Simulation summary

Compound	Symmetry	Functional	Result
Na3Sr2MoO6 (sodium strontium molybdenum oxide)	C2/m	r2SCAN+U	ΔE to next VB (same spin) 1.75 eV
benjaminite Ag3Bi7S12	-	r2SCAN shifted to the HSE06 gap with spin–orbit coupling	static refractive index n(0) 3.91; ε_inf 15.3; RI at 589 nm 4.47; long-wavelength birefringence 0.314; birefringence at a wavelength of 589 nm 0.955; E_onset (direct absorption, α = 1/μm) 0.81 eV
intermetallic Ta3V8Ir	R3m	r²SCAN	resistivity–mean free path product along the worst axis 16.9 ×10⁻¹⁶ Ω m²
TiPd4Al	C2/m	r²SCAN	absolute value of the nuclear quadrupole coupling constant of aluminum 3.78 MHz; frequency of the uppermost Al NQR line 1.11 MHz
ZrCl4 (zirconium chloride)	Pca21	r2SCAN+rVV10	electron effective mass mn* (density of states) 8.0 m₀; CB effective density of states at room temperature 5.7e+20 cm^-3; splitting between the lowest and second-lowest conduction bands 0.00 eV; hole effective mass mp* 6.2 m₀; valence band DOS mass 9.8 m₀; VB effective density of states at room temperature 7.8e+20 cm^-3
Pt5GeAs	P4/mmm	r²SCAN	formation energy from the elements -0.19 eV atom⁻¹
Ag3Au4Ga4	P-1	r²SCAN	real dielectric function ε1(633 nm) -18; Im(ε) at 633 nm 18
ScCr3O9	Cc	r2SCAN+U	ΔE to next VB (same spin) 0.13 eV